compound & symmetry & method & formation enthalpy [eV/atom] & measured \\
\hline
calcium indium oxide & R-3m & r2SCAN & -2.14 & - \\
Cd(NH3)2Br2 & C2/m & r2SCAN+D4 & -0.63 & Cd(NH3)2Br2 (phase not stated): formation enthalpy = -131.5 kcal/mol, or -0.5184 eV/atom (298 K) \\
Li2IrTlH6 & R3m & r2SCAN & -0.30 & - \\
Cd1 Li1 Pb2 Tb2 & P3m1 & r2SCAN & -0.55 & - \\
BaSmO(BO3) & P-6m2 & r2SCAN & -3.26 & - \\
copper difluoride & Pbca & r2SCAN & -1.82 & CuF2 (P21/c): formation enthalpy = -126.9 kcal/mol (298 K) \\
In1 Mg2 Zn1 & Fm-3m & r2SCAN & -0.06 & - \\
As1 Ca1 Ir1 & P2_13 & r2SCAN+rVV10 & -0.82 & - \\
Ca1 H6 Rb1 Rh1 & R3m & r2SCAN & -0.49 & - \\
B2 Ba2 Mg1 S6 & R-3m & HSE06 & -1.35 & - \\
Ca3 F16 Li8 Mg1 & Pmm2 & r2SCAN & -3.56 & - \\
Sr2Au2GaSi & P-6m2 & r2SCAN & -0.69 & - \\
Ge4 S1 Se1 Te2 & Cm & rev-vdW-DF2 & -0.17 & - \\
gallium(I) chloride & Cmcm & r2SCAN & -0.75 & - \\
Na2 S1 Se2 Ti1 & Imm2 & r2SCAN+rVV10 & -1.40 & - \\
Hf1 N2 Ra1 & P4/nmm & r2SCAN & -1.46 & - \\